First-principles data

Compound  Symmetry  System  Method  Result
Fe2Pt  Fd-3m  spins up-up-down-down  r2SCAN meta-GGA  density of states within about 0.2 eV of the Fermi energy 0.814 states/eV per atom; maximum site-projected spin moment 2.764 Bohr magnetons
Hf3VMoC5  Cm  on the lattice of Ti3VMoC5  HSE06 hybrid DFT  density of states within about 0.2 eV of the Fermi energy 0.196 states/eV per atom
Zr2WAl  P4/mmm  -  optPBE-vdW  density of states within about 0.2 eV of the Fermi energy 0.596 states/eV per atom; average band velocity magnitude at E_F 4.213 10⁵ m/s; arithmetic mean of the Voigt and Reuss shear moduli 54.35 GPa; E_VRH 142.7 GPa; C11 197.3 GPa; C12 104.0 GPa
SrAg2Sn3  P6/mmm  on the lattice of SrAg2Al3  TPSS  density of states within about 0.2 eV of the Fermi energy 0.324 states/eV per atom